Calculated properties

At the r2SCAN+rVV10 level, Ba2ScPaO6 (barium scandium protactinium oxide) (Fm-3m) shows a theoretical density of 6.91 g/cm³, an energy relative to the most stable decomposition products of -67 meV/atom and a cohesive energy E_c of 6.97 eV/atom.

At the r2SCAN level, CaHgOBr2 (C2/m) shows a theoretical density of 5.71 g/cm³, an energy relative to the most stable decomposition products of 31 meV/atom and a cohesive energy E_c of 3.23 eV/atom.

According to r2SCAN, LiScMo2O8 (lithium scandium molybdenum oxide) (P-3m1) has a theoretical density of 3.66 g/cm³, an energy relative to the most stable decomposition products of 50 meV/atom and a cohesive energy E_c of 5.82 eV/atom. In experiments on LiScMo2O8 (phase not stated), the density is 3.5 g/cm³ (single crystal).

At the r2SCAN level, Mn8Al3B6 (Cmmm) (no spin) shows a theoretical density of 6.26 g/cm³, a cohesive energy E_c of 4.50 eV/atom and an electronic DOS g(E_F) of 1.108 per eV per atom.

According to optB86b-vdW, calcium imide (R3m) has a theoretical density of 2.74 g/cm³ and an energy relative to the most stable decomposition products of 36 meV/atom.

At the r2SCAN level, V2CS (P63/mmc) shows a theoretical density of 5.37 g/cm³, an energy relative to the most stable decomposition products of 116 meV/atom, a cohesive energy E_c of 5.82 eV/atom and an electronic DOS g(E_F) of 0.68 per eV per atom.

At the r2SCAN level, Ce3O2N2Te (P-4m2) shows a theoretical density of 7.07 g/cm³, an energy relative to the most stable decomposition products of 50 meV/atom and a cohesive energy E_c of 6.16 eV/atom.

According to r2SCAN, V6Al2H3 (vanadium aluminum hydride) (R32) has a theoretical density of 5.14 g/cm³, a cohesive energy E_c of 4.10 eV/atom and an electronic DOS g(E_F) of 0.68 per eV per atom.

At the PBEsol level, NaCaP (sodium calcium phosphide) (Pnma) shows a theoretical density of 2.33 g/cm³.

At the r2SCAN level, anatase-type zirconium oxide shows a theoretical density of 4.75 g/cm³, an energy relative to the most stable decomposition products of 48 meV/atom and a cohesive energy E_c of 7.48 eV/atom. Measurements on ZrO2 (monoclinic, P21/c) find a density of 5.83 g/cm³. Measurements on ZrO2 (phase not stated) find a cohesive energy of 7.7 eV per atom (heat of atomization, solid oxide).

According to r2SCAN+rVV10, TlCoTe2 (thallium cobalt telluride) (P-3m1) has a theoretical density of 8.56 g/cm³, an energy relative to the most stable decomposition products of 59 meV/atom, a cohesive energy E_c of 3.26 eV/atom and an electronic DOS g(E_F) of 0.29 per eV per atom.

According to r2SCAN, MgPd4In3 (Im-3m) has a theoretical density of 9.68 g/cm³, an energy relative to the most stable decomposition products of -1 meV/atom, a cohesive energy E_c of 3.81 eV/atom and an electronic DOS g(E_F) of 0.34 per eV per atom.

At the r2SCAN level, SrCuH3 (Pm-3m) shows a theoretical density of 4.89 g/cm³, a cohesive energy E_c of 2.91 eV/atom and an electronic DOS g(E_F) of 0.045 per eV per atom.

At the r2SCAN level, BaPb2P2 (barium lead phosphide) (R-3m) shows a theoretical density of 6.50 g/cm³, a cohesive energy E_c of 3.43 eV/atom and an electronic DOS g(E_F) of 0.02 per eV per atom.

According to r2SCAN, CuSn2 intermetallic (Pa-3) has a theoretical density of 7.46 g/cm³, a cohesive energy E_c of 3.28 eV/atom and an electronic DOS g(E_F) of 0.519 per eV per atom.

At the r2SCAN+rVV10 level, SrTiCl6 (P1) shows a theoretical density of 2.75 g/cm³ and a cohesive energy E_c of 4.09 eV/atom.

At the r2SCAN level, Ti3N2H (C2/m) shows a theoretical density of 5.07 g/cm³, an energy relative to the most stable decomposition products of 39 meV/atom, a cohesive energy E_c of 5.81 eV/atom and an electronic DOS g(E_F) of 0.53 per eV per atom.

According to r2SCAN, Li7Sn3 (P21/m) has a theoretical density of 3.69 g/cm³, an energy relative to the most stable decomposition products of -2 meV/atom, a cohesive energy E_c of 2.51 eV/atom and an electronic DOS g(E_F) of 0.16 per eV per atom. Experiment gives it a density of 3.67 g/cm³ (monoclinic, from lattice constants).

According to r2SCAN+rVV10, IrNbO2Cl4 (C2/m) has a theoretical density of 4.99 g/cm³, an energy relative to the most stable decomposition products of 213 meV/atom and a cohesive energy E_c of 4.60 eV/atom.

At the r2SCAN+D4 level, Hg2TaOF5 (P1) shows a theoretical density of 7.50 g/cm³ and an energy relative to the most stable decomposition products of -29 meV/atom.

According to r2SCAN, HfAu2 intermetallic (I4/mmm) has a theoretical density of 17.27 g/cm³, a cohesive energy E_c of 5.00 eV/atom and an electronic DOS g(E_F) of 0.365 per eV per atom.

At the r2SCAN level, zinc tetracyanonickelate(II) (P42/mcm) shows a theoretical density of 2.13 g/cm³, an energy relative to the most stable decomposition products of 239 meV/atom and a cohesive energy E_c of 5.41 eV/atom.

According to r2SCAN, LiBiTi2O6 (lithium bismuth titanium oxide) (P1) has a theoretical density of 5.32 g/cm³, an energy relative to the most stable decomposition products of 54 meV/atom and a cohesive energy E_c of 5.67 eV/atom.

At the r2SCAN level, Mn3PtH (P-4m2) shows a theoretical density of 10.01 g/cm³, an energy relative to the most stable decomposition products of 5 meV/atom, a cohesive energy E_c of 3.91 eV/atom and an electronic DOS g(E_F) of 0.48 per eV per atom.